Compound, Case, Theory, Remark, Intrinsic-atomic-orbital (IAO) charge of Hf (ground state) [e]
a-HfO2 on a-Al2O3, Hf atom (bonded to 5 O at 2.03 to 2.31 Å; 2.1 Å from the defect's centre; 2.8 Å into the amorphous HfO2 from the interface) at an O vacancy (charge -1; spin moment 1 μB; 1.7 Å into the amorphous HfO2 from the interface) in a stack, HSE06, one small model of the interface; includes a wider rearrangement of the stack, 1.21
orthorhombic Hf0.5Zr0.5O2(100) on amorphous SiO2, Hf atom (bonded to 7 O at 2.04 to 2.29 Å; 2.5 Å from the defect's centre; 1.4 Å into the orthorhombic Hf0.5Zr0.5O2 from the interface) at an O vacancy (charge +2; 0.7 Å into the amorphous SiO2 from the interface) in a stack, HSE06, one small model of the interface; the alloy is an ordered stand-in; atoms move off their sites, 1.60
layer of (001)-oriented m-HfO2 with an amorphous SiO2 underlayer, added Hf atom (bonded to 5 O at 1.91 to 2.16 Å; 1.4 Å into the amorphous SiO2 from the interface) at interstitial Hf (charge +4; 1.4 Å into the amorphous SiO2 from the interface) in a stack, HSE06, one small model of the interface; includes a wider rearrangement of the stack; atoms move off their sites, 1.69